First-principles data

RbAl2SbTe2 in P-4m2 by hybrid DFT (HSE06) -> theoretical Eg^dir 1.75 eV, theoretical E_gap with SO coupling 1.54 eV
Ni3Hg2Al2 in I4/mmm, (001) surface, no spin by DFT (r2SCAN) -> surface formation energy 0.55 J/m^2
Al1 C3 F1 N1 Si3 in P-3m1 by r²SCAN+rVV10 -> ρ 3.11 g cm⁻³, E_hull (compound itself excluded from the hull) 151 meV atom⁻¹, E_coh per atom 6.18 eV per atom
Ag3 Au1 O16 Sc4 Zn8 in P-3m1 by r²SCAN, at 300 K -> electron density-of-states effective mass 0.53 m_e, density of states effective mass of holes mdh 3.01 m_e